{"compound": "polar orthorhombic (Pca21) Hf0.5Zr0.5O2 with La on 6.25% of the cation sites, Ce on 3.12% of the cation sites and compensating vacancies on 1.56% of the O sites", "system": "stress-free, one quasi-random Zr15Hf14La2CeO63 cell, single domain, axis 1 the long one and 3 along the polarization as counted from fluorite", "method": "DFT (LDA)", "remark": "not checked against measurements", "piezoelectric tensor component d33 [pm/V]": -3.4, "piezoelectric tensor component d31 [pm/V]": 0.4, "piezoelectric tensor component d32 [pm/V]": -2.7, "piezoelectric tensor component d15 [pm/V]": -0.9, "piezoelectric tensor component d24 [pm/V]": 9.2, "effective piezoelectric coefficient d33,f of a clamped film along c [pm/V]": -4.25}
{"compound": "Be,O-codoped wurtzite GaN with 8.33% of the cation sites occupied by Be and 8.33% of the anion sites by O", "system": "stress-free, one quasi-random Ga44Be4N44O4 cell, single domain", "method": "DFT-r2SCAN", "remark": "the same calculation in r2SCAN+rVV10 missed its lab check", "piezoelectric tensor component d33 [pm/V]": 2.6, "piezoelectric tensor component d31 [pm/V]": -0.2, "piezoelectric tensor component d15 [pm/V]": -1.1, "effective piezoelectric coefficient d33,f of a clamped film along c [pm/V]": 2.51}
{"compound": "FE-phase ZrO₂ (Pca21) with [Y] = 12.5% of cation sites, compensating [V_O] = 3.12% of O sites and the dopants filling consecutive cation c-planes one by one", "system": "stress-free, Zr28Y4O62 cell, single domain, axis 1 the long one and 3 along the polarization as counted from fluorite", "method": "DFT-PBEsol", "remark": "not checked against measurements; the polar phase is strongly distorted; functionals disagree widely", "piezoelectric tensor component d33 [pm/V]": 2.4, "effective piezoelectric coefficient d33,f of a clamped film along c [pm/V]": 2.16}
{"compound": "polar orthorhombic (Pca21) HfO2 with La on 12.5% of the cation sites, Ti on 6.25% of the cation sites and compensating vacancies on 3.12% of the O sites", "system": "stress-free, one quasi-random Hf26La4Ti2O62 cell, single domain, axis 1 the long one and 3 along the polarization as counted from fluorite", "method": "DFT-HSE06", "remark": "not checked against measurements; the polar phase is strongly distorted; uncertain, as one strain is very soft; functionals disagree widely", "piezoelectric tensor component d33 [pm/V]": -3.0}
{"compound": "Er-doped polar orthorhombic HfO₂ (Pca2₁) with Er on 18.8% of cation sites and charge-compensating vacancies on 4.69% of O sites", "system": "stress-free, one quasi-random Hf26Er6O61 cell, single domain, axis 1 the long one and 3 along the polarization as counted from fluorite", "method": "DFT-r2SCAN", "remark": "not checked against measurements; the polar phase is strongly distorted; functionals disagree widely", "piezoelectric tensor component d33 [pm/V]": -0.4, "effective piezoelectric coefficient d33,f of a clamped film along c [pm/V]": -0.13}
{"compound": "wurtzite Ga₀.₇₅Sc₀.₂₅N with 2.08% La on the cation sublattice", "system": "stress-free, one quasi-random Ga35Sc12LaN48 cell, single domain", "method": "DFT-r2SCAN", "remark": "the same calculation in r2SCAN+rVV10 missed its lab check", "piezoelectric tensor component d33 [pm/V]": 8.9, "piezoelectric tensor component d31 [pm/V]": -3.6, "piezoelectric tensor component d15 [pm/V]": -3.8, "effective piezoelectric coefficient d33,f of a clamped film along c [pm/V]": 5.71}
{"compound": "Zn,O-codoped wurtzite Al₀.₇₅Sc₀.₂₅N with 2.08% of the cation sites occupied by Zn and 2.08% of the anion sites by O", "system": "stress-free, one quasi-random Al35Sc12ZnN47O cell, single domain", "method": "r²SCAN+rVV10", "remark": "this method missed its lab check", "piezoelectric tensor component d33 [pm/V]": 14.9, "piezoelectric tensor component d31 [pm/V]": -5.6, "piezoelectric tensor component d15 [pm/V]": -2.8, "effective piezoelectric coefficient d33,f of a clamped film along c [pm/V]": 9.03}
{"compound": "wurtzite GaN with 8.33% Er on the cation sublattice", "system": "stress-free, one quasi-random Ga44Er4N48 cell, single domain", "method": "DFT-PBEsol", "remark": "the same calculation in r2SCAN+rVV10 missed its lab check", "piezoelectric tensor component d33 [pm/V]": 4.8, "piezoelectric tensor component d31 [pm/V]": -2.2, "piezoelectric tensor component d15 [pm/V]": -3.5, "effective piezoelectric coefficient d33,f of a clamped film along c [pm/V]": 3.28}
{"compound": "wurtzite AlN with Ca on 12.5% of the cation sites and Ge on 12.5% of the cation sites", "system": "stress-free, one quasi-random Al36Ca6Ge6N48 cell, single domain", "method": "r²SCAN+rVV10", "remark": "this method missed its lab check", "piezoelectric tensor component d33 [pm/V]": 6.0, "piezoelectric tensor component d31 [pm/V]": -2.5, "piezoelectric tensor component d15 [pm/V]": -3.8, "effective piezoelectric coefficient d33,f of a clamped film along c [pm/V]": 4.30}
{"compound": "Mg,O-codoped wurtzite AlN with 8.33% of the cation sites occupied by Mg and 8.33% of the anion sites by O", "system": "stress-free, one quasi-random Al44Mg4N44O4 cell, single domain", "method": "DFT-r2SCAN", "remark": "the same calculation in r2SCAN+rVV10 missed its lab check", "piezoelectric tensor component d33 [pm/V]": 5.9, "piezoelectric tensor component d31 [pm/V]": -2.4, "piezoelectric tensor component d15 [pm/V]": -2.7, "effective piezoelectric coefficient d33,f of a clamped film along c [pm/V]": 4.45}
{"compound": "polar orthorhombic (space group No. 29) Hf₀.₅Zr₀.₅O₂ co-substituted with Y (3.12% of cation sites) and Ga (3.12% of cation sites) plus compensating O-site vacancies (1.56% of O sites)", "system": "stress-free, one quasi-random Hf15Zr15YGaO63 cell, single domain, axis 1 the long one and 3 along the polarization as counted from fluorite", "method": "DFT-PBEsol", "remark": "not checked against measurements", "piezoelectric tensor component d33 [pm/V]": -1.8, "piezoelectric tensor component d31 [pm/V]": -1.9, "piezoelectric tensor component d32 [pm/V]": -2.3, "piezoelectric tensor component d15 [pm/V]": -2.1, "piezoelectric tensor component d24 [pm/V]": 10.4, "effective piezoelectric coefficient d33,f of a clamped film along c [pm/V]": -3.15}
{"compound": "wurtzite Al₀.₇₅Sc₀.₂₅N doped with Mg on 12.5% of cation sites and charge-compensated by vacancies on 4.17% of the N sites", "system": "stress-free, one quasi-random Al30Sc12Mg6N46 cell, single domain", "method": "DFT-r2SCAN", "remark": "the same calculation in r2SCAN+rVV10 missed its lab check", "piezoelectric tensor component d33 [pm/V]": 22.7, "piezoelectric tensor component d31 [pm/V]": -7.9, "piezoelectric tensor component d15 [pm/V]": -2.4, "effective piezoelectric coefficient d33,f of a clamped film along c [pm/V]": 13.18}